DFT results

Hf5MnRh4 (P4/mmm) by r²SCAN → resistivity times mean free path along worst axis 27.1 ×10⁻¹⁶ Ω m²